am-InGaZnO$_4$, In atom (bonded to 6 O; 2.98 Å from the defect) at an O vacancy holding two H (charge +2; as one H on metal and a hydroxyl; the missing O was bonded to 1 In, 1 Ga and 1 Zn; nearest metals Zn at 1.9 Å, Ga at 2.0 Å, In at 2.5 Å, Ga at 2.7 Å and Ga at 3.1 Å) by HSE06 on r2SCAN geometries (remark: such values missed their lab check, which had only other elements; a learned potential made the glass; the sign means little, as η is near 1) => ¹¹⁵In nuclear quadrupole coupling constant (C_Q) -177 MHz